First-principles data

## monoclinic ZrO$_{2}$ (P2$_{1}$/c), substitutional S impurity at the O site (SO), charge -1, spin 1/2, on the O site with 3 Zr at a mean 2.09 Å, about C1 symmetry, nucleus: Zr with 7 O at 2.07 to 2.28 Å, 3.17 Å from the atom with the most spin
HSE06 hybrid DFT results
remark: hardly checked against measurements for such a metal; the orbital term is left out, and may be large; the isotropic part lacks core polarization
axial ⁹¹Zr hyperfine coupling b (A∥ = a + 2b): -6.45 MHz